crystal, symmetry, method, result
monoclinic C8H8BrNO2, #4, r2SCAN+rVV10, E_f -0.24 eV/atom
AgSn2GeAs4, I-42m, r2SCAN+rVV10, reflection dip wavelength λ_dip 440 nm; reflectivity at the dip 37 %
hexagonal Al2FeY6, #189, DFT (r2SCAN), mean Bader effective charge Q_B of Y 1.21 e; mean Bader effective charge Q_B of Fe -2.84 e; mean Bader effective charge Q_B of Al -2.22 e
tetragonal SbTi2, #139, DFT (r2SCAN), d(log moment)/d(log volume) 6.19; bulk modulus under hydrostatic loading 108 GPa